First-principles data

crystal  case  functional  remark  result
gaseous As(NMe2)  name: (dimethylamido)arsenic  ωB97M-V//ωB97X-D3(BJ)  a ground state's spin is unsure  proportion of As 4p character in the vertically ionised molecular orbital 60 %; proportion of N 2p character in the vertically ionised molecular orbital 32 %; proportion of H 1s character in the vertically ionised molecular orbital 6 %; RMS radius of the orbital vacated by vertical ionization 1.8 Å
gaseous AsI2  name: arsenic diiodide  ωB97M-V//ωB97X-D3(BJ)  -  proportion of As 4p character in the vertically ionised molecular orbital 67 %; proportion of I 5p character in the vertically ionised molecular orbital 32 %; RMS radius of the orbital vacated by vertical ionization 2.0 Å